DFT results

| formula | system | method | d_min(Rh_ads-Rh_surf) [Å] | shortest adsorbate-to-substrate Cl–Rh bond distance [Å] | r(Rh–Cl) within the adsorbate [Å] | length of the longest Rh-P bond within the adsorbed species [Å] | length of the longest F-P bond within the adsorbed species [Å] |
|---|---|---|---|---|---|---|---|
| RhCl(PF3)2* on CO-precovered Rh(111), 7.6 CO nm⁻² | A = 1.57 nm² | rev-vdW-DF2 | 2.58 | 2.37 | 2.44 | 2.21 | 1.58 |